formula & space group & method & result \\
\hline
rhombohedral CdGa$_{4}$P$_{4}$S & R3m & r2SCAN & average on-site force constant of Cd 106 N/m; average on-site force constant of Ga 167 N/m; average on-site force constant of P 197 N/m; average on-site force constant of S 147 N/m \\
orthorhombic BaSi$_{6}$ON$_{8}$ & Imm2 & r2SCAN & average on-site force constant of Ba 57 N/m; average on-site force constant of Si 603 N/m; average on-site force constant of O 412 N/m; average on-site force constant of N 433 N/m \\
tetragonal YBi(PO$_{4}$)$_{2}$ & I-4m2 & r2SCAN & average on-site force constant of Y 216 N/m; average on-site force constant of Bi 204 N/m; average on-site force constant of P 971 N/m; average on-site force constant of O 319 N/m \\
NiAs-type CuSn & P63/mmc & r2SCAN & average on-site force constant of Cu 93 N/m; average on-site force constant of Sn 91 N/m \\